At the HSE06 with spin-orbit coupling where it matters, over all directions level, chalcopyrite ZGP shows an electron effective mass m* of 0.39 m₀.
At the r2SCAN level, tetragonal CaIrSi3 [No. 107] shows a current spin polarization (I_maj − I_min)/(I_maj + I_min) of 0.00 %, a smallest principal value of the plasma frequency tensor of 4.14 eV, an ω_p (maximum over directions) of 4.86 eV, a resistivity × mean free path (ρλ) of 15.8 10⁻¹⁶ Ω m², a resistivity–mean free path product along the most favorable axis of 13.1 10⁻¹⁶ Ω m² and a ρ × λ (worst-case axis) of 17.7 10⁻¹⁶ Ω m².
According to r2SCAN, monoclinic Cu2B2SeS3 [No. 5] has a modulus of elasticity in shear of 64 GPa and a modulus of elasticity of 163 GPa.
At the r2SCAN+rVV10 level, orthorhombic Cd2ZnS3 [No. 44] shows a compression modulus of 68 GPa.
At the isotropic Eliashberg theory in r2SCAN level, tetragonal TiAl2 [No. 141] shows a T_c (iso. Eliashberg, r2SCAN, incl. any SOC correction) of 0.0 K.
According to r2SCAN, hexagonal TiCrRh2B2 [No. 189] has a compression modulus of 235 GPa.
At the r2SCAN level, OsAs4 [C2221] shows a ΔH_f of -0.12 eV per atom.
According to r2SCAN+rVV10, tetragonal Tb2MgNi2(110) [No. 127] (NSP calculation) has a work function of 3.36 eV.